Calculated properties

Q: What does r²SCAN give for Sr$_2$AgOsO$_6$ [No. 2]?
A: The total spin magnetic moment with spin-orbit coupling is 0.94 μB per formula unit.

Q: What does r²SCAN give for Ti$_2$CuAl [No. 123]?
A: The abs. cross section per particle volume (small sphere in water, 400–700 nm) is 17 μm²/μm³ and the abs. cross section per particle volume (small sphere in water, 700–1350 nm) is 7.0 μm²/μm³.

Q: What does r²SCAN give for Ba$_2$SrBi$_6$Ta$_6$O$_{27}$ [No. 71]?
A: The energy above the convex hull is 19 meV atom⁻¹, the cohesive energy E$_c$ is 5.99 eV atom⁻¹, the ρ is 9.08 g cm⁻³ and the formation energy with SOC is -2.494 eV atom⁻¹.

Task: estimate the r²SCAN result for Ca$_2$PtAu$_3$Al$_4$ [No. 115].
Answer: avg. Bader charge (Ca) 1.45 e, avg. Bader charge (Pt) -2.09 e, avg. Bader charge (Au) -2.53 e and avg. Bader charge (Al) 1.70 e